Simulation summary

the aqueous oxidation of the Si-Ge bond of Si(OH)3-GeH3 (a cluster model of SiGe) by HO2⁻, 3 further explicit waters, etchant at 1 mol/L, multistep oxidation
functional: PBE0-D3(BJ)/SMD//B3LYP-D4
remark: this method missed its lab check; ωB97M-V's barriers for Ge and SiGe are far above those from measured etch rates
Gibbs free energy barrier at 25 °C (largest rise from the reactants or any preceding minimum): 45.4 kJ mol⁻¹
lg(k/s⁻¹) per bond from Eyring theory at 25 °C and c(etchant) = 1 mol/L: 4.8